Simulation summary

the bands' velocities (r2SCAN, with PBEsol's spin-orbit correction) gives TiWSi4 (titanium tungsten silicide) (space group P4/mmm) (spin-orbit: if heavy) a r2SCAN plasma energy including any spin-orbit correction of 4.58 eV.